Simulation summary

As measured, unstrained AlSb (zincblende, F-43m) has an electronic permittivity of 10.24 (from refractive index). PBEsol gives zincblende aluminum antimonide (-0.8% strain applied along the [110] axis) a wavenumber of the lowest-lying optical phonon at the Brillouin zone centre (negative if imaginary) of 311.3 1/cm and an average electronic part of the relative permittivity of 11.82.
PBE gives FeTeSe [Pmn21] (+1.5% uniaxial strain along [010]) a wavenumber of the lowest-lying optical phonon at the Brillouin zone centre (negative if imaginary) of 120.7 1/cm.
CHGNet 0.3.0 (machine-learned potential) gives L12 PdCu3 [Pm-3m] a wavenumber of the lowest-lying optical phonon at the Brillouin zone centre (negative if imaginary) of 105.1 1/cm.
optB88-vdW predicts that Ti2SiGe [P-6m2] (-0.8% biaxial strain in the (0001) plane) has a wavenumber of the lowest-lying optical phonon at the Brillouin zone centre (negative if imaginary) of 173.5 1/cm.
PBEsol gives CoSe [P63/mmc] (at 4 GPa) a wavenumber of the lowest-lying optical phonon at the Brillouin zone centre (negative if imaginary) of 109.4 1/cm.
optB88-vdW predicts that Tc2Al [I4/mmm] (-2.25% strain applied along the [001] axis) has a wavenumber of the lowest-lying optical phonon at the Brillouin zone centre (negative if imaginary) of 257.9 1/cm.
GFN1-xTB (tight binding) gives WS3 [Pm-3m] (+4.5% biaxial strain in the (001) plane, other dimensions held) a wavenumber of the lowest-lying optical phonon at the Brillouin zone centre (negative if imaginary) of -188.9 1/cm.
PET-MAD-S 1.6 (machine-learned potential) predicts that Zr8CN7 [C2/m] has a wavenumber of the lowest-lying optical phonon at the Brillouin zone centre (negative if imaginary) of 118.9 1/cm.
PBE+D4 gives K3SbTe4 [I-43m] a wavenumber of the lowest-lying optical phonon at the Brillouin zone centre (negative if imaginary) of 28.68 1/cm.
r²SCAN gives AlGaCO [R3m] a wavenumber of the lowest-lying optical phonon at the Brillouin zone centre (negative if imaginary) of 152.8 1/cm.
PET-OMAD-S (machine-learned potential) predicts that a sheet of SbInSe2Te (biaxially strained in plane by +0.5%) has a wavenumber of the lowest-lying optical phonon at the Brillouin zone centre (negative if imaginary) of 32.85 1/cm.
PET-OMAD-S (machine-learned potential) gives Mg4PBr5 [P-62m] (using the Mg4PCl5 cell parameters) a wavenumber of the lowest-lying optical phonon at the Brillouin zone centre (negative if imaginary) of 29.01 1/cm.
PET-OMat-S (machine-learned potential) gives Pb2GaSbO6 [P4/mmm] a wavenumber of the lowest-lying optical phonon at the Brillouin zone centre (negative if imaginary) of -63.40 1/cm.
r2SCAN+D4 predicts that α′-Ag3In [Pm-3m] has a wavenumber of the lowest-lying optical phonon at the Brillouin zone centre (negative if imaginary) of 93.60 1/cm.
SevenNet-0 (machine-learned potential) predicts that Ti3V3GeSi2 [P-6] has a wavenumber of the lowest-lying optical phonon at the Brillouin zone centre (negative if imaginary) of 130.0 1/cm.
PBE+D3(BJ) gives 1T-tin diselenide (+1% strain applied along the [1-100] axis) a wavenumber of the lowest-lying optical phonon at the Brillouin zone centre (negative if imaginary) of 124.5 1/cm.
PET-OMat-S (machine-learned potential) gives zirconium nitride (ZrN) [P6_3/mmc] a wavenumber of the lowest-lying optical phonon at the Brillouin zone centre (negative if imaginary) of 167.1 1/cm.
PBEsol predicts that Sc3InAl2N6 [Cm] (+1.5% biaxial strain in the (001) plane, other dimensions held) has a wavenumber of the lowest-lying optical phonon at the Brillouin zone centre (negative if imaginary) of 127.4 1/cm.
PET-OMat-S (machine-learned potential) gives Pt5Ni3Ge2Si6 [Pm] a wavenumber of the lowest-lying optical phonon at the Brillouin zone centre (negative if imaginary) of 29.68 1/cm.
PBEsol gives Na2PdF6 [Fm-3m] a wavenumber of the lowest-lying optical phonon at the Brillouin zone centre (negative if imaginary) of -116.3 1/cm.
PET-OMAD-S (machine-learned potential) gives InAlPSb [P3m1] a wavenumber of the lowest-lying optical phonon at the Brillouin zone centre (negative if imaginary) of 46.50 1/cm.
PET-OMat-S (machine-learned potential) predicts that Co2FeSi [Fm-3m] has a wavenumber of the lowest-lying optical phonon at the Brillouin zone centre (negative if imaginary) of 210.8 1/cm.
PET-OMAD-S (machine-learned potential) gives sodium oxide (Na2O) [Pn-3m] a wavenumber of the lowest-lying optical phonon at the Brillouin zone centre (negative if imaginary) of 13.73 1/cm.
PBE+D3(BJ) predicts that indium monotelluride (InTe) [P6_3/mmc] (-0.8% strain applied along the [11-20] axis) has a wavenumber of the lowest-lying optical phonon at the Brillouin zone centre (negative if imaginary) of 16.82 1/cm.